WP2 (Cmc21), (100) surface, 7.9 Å film by r2SCAN meta-GGA => density of states N(E) averaged over approximately EF ± 0.2 eV 0.725 states/eV per atom